First-principles data

Calculations on the reaction AlH3Cl* + MoOCl2* → MoHOCl2* + AlH2Cl* on Mo(110) with r²SCAN+rVV10//rev-vdW-DF2 (remark: this method puts whole depositions too far uphill; a bond is so stretched that an adsorbate may be little more than its pieces; a pose with a barely broken bond is lower) yield a reaction energy (each species adsorbed separately) of -0.47 eV.
Calculations on the reaction [C5H7O2]* + HfI4 → I* + [C5H7O2]HfI3 at a full inhibitor layer of acetylacetone (enol) (bound by Hacac + NH2* → C5H7O2* + NH3; 3.4 per nm²) on amorphous Si3N4 with surface densities of 4.3 NH2 and 4.3 NH per nm² (supercell area of 1.16 nm²) with rev-vdW-DF2//r²SCAN+rVV10 (remark: not checked against measurements; its edge-sharing tetrahedra may be unusually reactive; one patch of a glass that a learned potential made; the slab has a lower form) yield a reaction energy (from the separated reactants to the adsorbed products) of -0.55 eV and a reaction energy (from the separated reactants to the separated products) of -0.44 eV.
With rev-vdW-DF2, we obtain for the decomposition of surface-bound CH3CH2CH2CH2 to surface-bound CH3CH2CH2CH and hydrogen adatom on Ir(111) (remark: not checked against measurements) a reaction energy (each species adsorbed separately) of -0.17 eV.
Calculations on the reaction O-H* + WF6 → O-WF5* + HF on non-crystalline HfO2 with 6.7 surface OH groups per square nanometer (supercell area of 1.19 nm²) with optB88-vdW//r²SCAN+rVV10 (remark: not checked against measurements; one patch of a glass that a learned potential made) yield a reaction energy (from the separated reactants to the adsorbed products) of -1.58 eV, a reaction energy (from the separated reactants to the separated products) of -0.89 eV and a desorption energy of the gaseous product of 0.69 eV.
With HSE06-D3(BJ)//r²SCAN+rVV10, we obtain for the reaction [C5H9O2]* + MoCl5 → Cl* + [C5H9O2]MoCl4 at a full inhibitor layer of pivalic acid (bound by tBuCOOH + OH* → C5H9O2* + H2O; 2.8 per nm²), less one molecule per cell, on non-crystalline SiO2 with 4.1 surface OH groups per square nanometer (supercell area of 1.45 nm²) (remark: not checked against measurements; one patch of a glass that a learned potential made; the slab has a lower form) a reaction energy (from the separated reactants to the adsorbed products) of -0.40 eV and a reaction energy (from the separated reactants to the separated products) of 0.09 eV.
With optB88-vdW//rev-vdW-DF2, we obtain for the reaction Ru(cymene)(tmm)* + O* → Ru(cyclo[C(C(CH3)2)CHCHC(CH3)CHCH])(tmm)* + OH* on Ru(0001) (cymene: p-cymene, tmm: trimethylenemethane) (remark: this method puts whole depositions too far uphill) a reaction energy (each species adsorbed separately) of -2.20 eV.
With HSE06-D3(BJ)//r²SCAN+rVV10, we obtain for the reaction P (adatom) + As (top layer) → P (top layer) + As (adatom) (an adatom's exchange into the top layer) on clean AlAs(110) (1.36 nm² cell) (remark: not checked against measurements) a reaction energy of -0.07 eV and a reaction energy (to the product, at the best site found) of -0.22 eV.
Calculations on the reaction Ru(tmm)(CO)3 → Ru(tmm)(CO)2* + CO* (Ru(tmm)(CO)3 = tricarbonyl(trimethylenemethane)ruthenium) at a full inhibitor layer of 3-hexyne (bound by hexyne → C6H9* + ½ H2; 2.8 per nm²) on bare TiN(100) surface (supercell area of 1.78 nm²) with rev-vdW-DF2//r²SCAN+rVV10 (remark: not checked against measurements; its electronic state is in doubt) yield a reaction energy (from the separated reactants to the adsorbed products) of 0.70 eV.